Simulation summary

Task: estimate the rev-vdW-DF2 result for the band of the antisymmetric deformation of CH3 bonded to C (2 modes per cell) at the reacting site after the step O-H* + SiMe3(OEt) → O-SiMe2(OEt)* + CH4 on amorphous SiO2 with 4.1 OH per nm² (1.5 nm² cell) (remark: such values missed their lab check in r2SCAN+rVV10; one small patch, and a learned potential made the glass; the product may have lower forms).
Answer: harmonic vibrational frequency (intensity-weighted average) 1425 cm^-1

Q: What does r2SCAN+rVV10 give for a gain peak (mostly the O-H stretch of OH bonded to two Zn) in the infrared difference spectrum (after less before, reacting groups only, field normal to the surface, 20 cm-1 line width) of the step O-H* + O-AlMe2* → (O)2AlMe* + CH4 (earlier: AlMe3 monomer binds at O-H and loses Me as CH4) on OH-terminated amorphous InGaZnO4 (6.9 OH nm⁻²) (cell area 1.2 nm²) (remark: such values missed their lab check in r2SCAN+rVV10; one small patch, and a learned potential made the glass; noisy force constants; the product may have lower forms)?
A: The harmonic frequency is 3735 cm^-1.

Q: What does r2SCAN+rVV10 give for the band of the O-H stretch of hydrogen-bonded OH bonded to two Hf (the 3rd highest in wavenumber of 3 such; one mode per cell) at the reacting site after the step O-H* + TaCl5 → O-TaCl4* + HCl on hydroxylated monoclinic HfO2(-111), with 2.3 terminal OH and 2.3 bridging OH per nm² (1.3 nm² cell) (remark: such values missed their lab check in r2SCAN+rVV10; the product may have lower forms)?
A: The harmonic frequency is 3062 cm^-1 and the harmonic wavenumber after deuteration (H → D) is 2234 cm^-1.

Q: What does r2SCAN+rVV10 give for the band of the bend of GeH bonded to three Si (2 modes per cell) at the reacting site before the step Cl* + H* → HCl(g) (at the two atoms of one dimer (Si-Cl and Ge-H)) on otherwise bare Si(001)-2×1 (cell area 2.4 nm²)?
A: The vibrational wavenumber (harmonic, probing field normal to the surface) is 563 cm^-1 and the harmonic wavenumber for an electric field parallel to the surface is 557 cm^-1.

Task: estimate the RPBE result for Cl at the S position next to C at the S position in 2H-MoS2 (P6_3/mmc, hexagonal) (2H polytype, at the measured lattice, charge +1, C3v symmetry, local vibrational mode: the highest of 2).
Answer: harmonic vibrational frequency 624 cm^-1

Q: What does r2SCAN+rVV10 give for the band of the umbrella of CH3 bonded to C (mixed with the C-C stretch of CH bonded to two C and Ru; bend of CH bonded to two C and Ru; one mode per cell) at the reacting site after the step Ru(EtCp)2 → C14H17Ru* + H* (Ru(EtCp)2 dissociates at a C-H bond of an ethyl's CH3) on iridium(111) carrying a quarter monolayer of oxygen in fcc hollows, (2×2) (cell area 1.0 nm²) (remark: such values missed their lab check in r2SCAN+rVV10; the product may have lower forms)?
A: The harmonic frequency is 1392 cm^-1.

Q: What does DFT (r2SCAN) give for a Si-on-N antisite defect next to Ge at the Si position in β-N4Si3 (P6_3/m, hexagonal) (charge +2, Cs symmetry, local vibrational mode: the highest of 3, mainly a stretch of N-Si) (remark: may lie within the host's longitudinal optical band)?
A: The harmonic vibrational frequency is 1139 cm^-1 and the harmonic LVM frequency ω with ³⁰Si instead of ²⁸Si as the defect Si atom is 1134 cm^-1.

Task: estimate the rev-vdW-DF2 result for the band of the rock of CH3 bonded to N (mixed with the antisymmetric N-C stretch of CH3 bonded to N; the 3rd highest in wavenumber of 3 such; 6 modes per cell) at the reacting site after the step Ti(NMe2)4 → Ti(NMe2)3* + NMe2* on pristine Ru(0001) slab (cell area 1.0 nm²) (remark: such values missed their lab check in r2SCAN+rVV10; the product may have lower forms).
Answer: harmonic vibrational frequency (intensity-weighted average) 1038 cm^-1

Q: What does rev-vdW-DF2 give for the band of the Si-O stretch of OH bonded to Si (mixed with the motion of the slab's own bonds; bend of OH bonded to Si; 2 modes per cell) at the reacting site after the step O-H* + HfCl4 → O-HfCl3* + HCl on Si0.5Ge0.5(100) with every dimer's Si capped by OH and its Ge by H, the OH groups on alternate sides of the row (cell area 1.2 nm²) (remark: one random arrangement of the alloy; the product may have lower forms)?
A: The harmonic vibrational frequency (intensity-weighted average) is 866 cm^-1.

Task: estimate the DFT (r2SCAN) result for N at the O position next to N at the O position in OZn (charge -1, Cs symmetry, local vibrational mode: the 3rd highest of 3) (remark: its lab check passed, but had no case like this; may lie within the host's longitudinal optical band).
Answer: harmonic vibrational frequency 602 cm^-1

Task: estimate the RPBE at r2SCAN's lattice result for B on Ga's site next to O on As's site in zinc-blende GaAs (F-43m) (charge +1, Cs symmetry, local vibrational mode: the 3rd highest of 4) (remark: the structure may be metastable in r2SCAN).
Answer: harmonic frequency calculated in the 64-atom host supercell with one k-point 418 cm^-1

Task: estimate the PBEsol at r2SCAN's lattice result for Ga at the Si position next to B at the Si position in 4H-CSi (P6_3mc, hexagonal) (4H polytype, charge -1, C1 symmetry, local vibrational mode: the 2nd highest of 3, in a phonon gap) (remark: its lab check passed, but had no case like this).
Answer: harmonic frequency calculated in the 96-atom host supercell with one k-point 697 cm^-1